compound, case, method, remark, initial-state O 1s binding-energy shift (relative to its element's mean in the defect-free film) [eV], initial-state O 1s binding-energy shift (relative to the same atom without the defect) [eV]
amorphous In2O3, "O atom (bonded to 4 In; 2.51 Å from the defect) at interstitial H (charge -1; as H on metal; nearest metals In at 1.9 Å, In at 2.0 Å, In at 2.8 Å, In at 3.3 Å and In at 3.6 Å)", r²SCAN, "not checked against measurements; a learned potential made the glass; usually not the lowest form at this charge; without the cell's charged background, about 0.2 eV higher per unit of positive charge; with the core hole its sign may differ", 0.09, -0.28